Computed values

Within GGA-PBEsol, the band of the symmetric C-H stretch of CH3 bonded to Al (3 modes per cell) at the reacting site after the step O-SiMe3* + [AlMe2(OiPr)]2 → O-Al2Me3(OiPr)2* + SiMe4 (earlier: SiMe3(NMe2) binds at O-H and loses NMe2 as HNMe2) on α-cristobalite SiO2(101) slab bearing 4.9 single silanols (≡Si-OH) per square nanometer of surface (1.6 nm² supercell) (remark: such values missed their lab check in r2SCAN+rVV10; the product may have lower forms) is found to have a harmonic wavenumber (intensity-weighted mean) of 2923 cm-1.